Formula, Symmetry, Theory, Remark, Result
AgAu2Zn5, I4/mmm, r2SCAN, -, Fermi-level DOS including spin-orbit effects 0.23 per eV per atom
C12H13IN2O4, P2_1, r2SCAN+rVV10, -, formation energy from the elements -0.3 eV atom⁻¹
AuSe2Te3Y6, C2/m, r2SCAN+rVV10, "metallic, and in good metals electrons carry most of the heat", "B/G ratio 1.66; longitudinal elastic wave velocity (v_l) 4.27 km/s; sound velocity v_T (shear mode) 2.47 km/s; mean sound velocity v_m 2.74 km/s; Debye temperature 272 K; κ_ph,min 0.57 W/m-K"
AsFeMg2O6, R3, HSE06, -, "theoretical smallest direct band-gap energy E_g,dir 3.78 eV"
BiPZr2, P6_3/mmc, r2SCAN, -, cell volume per atom 22 Å^3/atom
In15Bi, P-6m2, r2SCAN, -, In 5s PDOS per atom integrated over occupied states 1.3; normalized first moment of the occupied In 5s projected density of states about E_F -4.42 eV; In 5p PDOS per atom integrated over occupied states 1.7; normalized first moment of the occupied In 5p projected density of states about E_F -3.61 eV; Bi 6s PDOS per atom integrated over occupied states 1.8; normalized first moment of the occupied Bi 6s projected density of states about E_F -10.61 eV
Gd4Hf3O12, P-1, r2SCAN, -, hole effective mass m_h* at 38° from [010] 4.1 m₀; hole effective mass at 25° from the normal to the ab plane 8.9 m₀; hole effective mass at 23 degrees from the crystallographic a direction 12 m₀
C24H32N2O4, P-1, r2SCAN+rVV10, -, effective hole mass 9° away from the [10−1] direction 1.3 m₀; hole effective mass at 24 degrees from the crystallographic a direction 10 m₀; hole mass 6° off the (010) normal 15 m₀